{"compound": "the reaction CHCHO* → C2H2* + O* on Mo(110)", "method": "optB88-vdW//rev-vdW-DF2", "remark": "not checked against measurements", "reaction energy E_rxn, non-interacting separate adsorbates [eV]": -2.32}
{"compound": "Ru (0001), bare", "system": "reaction Ru(EtCp)(dmpd) → C14H19Ru* + H* (by C-H scission; Ru(EtCp)(dmpd) = (2,4-dimethylpentadienyl)(ethylcyclopentadienyl)ruthenium), surface cell area 1.01 nm²", "method": "optB88-vdW//r2SCAN+rVV10", "remark": "not checked against measurements", "annealed-surface reaction energy, separated reactants to adsorbed products [eV]": -1.89}